First-principles data

compound, case, functional, result
TS of the ligand exchange BBr3(g) + Si2H6(g) → BHBr2(g) + SiH3SiH2Br(g), on the singlet potential energy surface, ωB97X-D3(BJ), B-Br distance (breaking bond) 2.10 Å; B-Br Mayer bond order (breaking bond) 0.84; Si-H distance (breaking bond) 1.91 Å; Si-H Mayer bond order (breaking bond) 0.28; B-H distance (forming bond) 1.23 Å; B-H Mayer bond order (forming bond) 0.68
gaseous BBr2, name: boron dibromide, ωB97X-D3(BJ), B-Br distance (center to ligand) 1.878 Å; Br-B-Br angle 126 degrees
TS of the ligand exchange BBr3(g) + AlCl3(g) → BBr2Cl(g) + AlBrCl2(g), "singlet channel, step 1 out of 2", ωB97X-D3(BJ), B-Br distance (bond that the reaction breaks) 2.01 Å; B-Br Mayer bond order (bond that the reaction breaks) 0.99; Al-Cl distance (bond that the reaction breaks) 2.14 Å; Al-Cl Mayer bond order (bond that the reaction breaks) 0.98; B-Cl distance (bond that the reaction forms) 2.53 Å; B-Cl Mayer bond order (bond that the reaction forms) 0.31
intermediate formed when BBr3 undergoes gas-phase ligand exchange with AlH3 to yield BHBr2 and AlH2Br, "singlet spin state, old bonds retained alongside the new", ωB97X-D3(BJ), B-Br distance (bond that the reaction breaks) 2.16 Å; B-Br Mayer bond order (bond that the reaction breaks) 0.69; Al-H distance (bond that the reaction breaks) 1.79 Å; Al-H Mayer bond order (bond that the reaction breaks) 0.35; B-H distance (bond that the reaction forms) 1.26 Å; B-H Mayer bond order (bond that the reaction forms) 0.60